According to RPBE-D3(0) on r2SCAN+rVV10 geometries, a single NO molecule on a free-standing h-BN monolayer with a pore formed by removing one six-membered ring and passivating each of the 6 edge atoms with one H (remark: r2SCAN+rVV10 missed its lab check on the few such cases measured; the molecule can also react with the sheet; partly strain, at r2SCAN+rVV10's lattice constant) has a ΔE_TS for permeation (vs. free gas) of 0.94 eV and a ΔE‡ for passage through the sheet from the physisorption well of 1.07 eV. At the r2SCAN+rVV10 level, one H2 molecule on freestanding O-doped porous graphene (pore of one missing six-atom ring, 6 substitutional O atoms at the rim) (remark: r2SCAN+rVV10 missed its lab check on the few such cases measured) shows a ΔE_TS for permeation (vs. free gas) of 0.024 eV, a ΔE_ads in the physisorption well (negative when bound) of -0.051 eV and a ΔE‡ for passage through the sheet from the physisorption well of 0.074 eV.